First-principles data

We ran PBEsol ΔSCF on r2SCAN+rVV10 geometries on a Fe atom (in FeHO; bonded to O, and to 2 O of the surface) of the adsorbed product of the step O-Fe(C5H5)* + H2O → O-Fe(OH)* + CpH (earlier: FeCp2 binds at O-H and loses Cp as CpH) on (101) surface of α-cristobalite SiO2 with a single-silanol density of 4.9 nm⁻² (at a coverage of 0.61/nm²) (remark: not checked against measurements; the product may have lower forms; less sure, as electrons probably drifted into a level that the hole pulls down; about the mean of a spin-split line; functionals disagree widely; less sure for a transition metal in a compound) and found that its core-level Fe 2p3/2 binding-energy shift (relative to Fe bonded to 10 C in gaseous FeCp2) is 1.97 eV.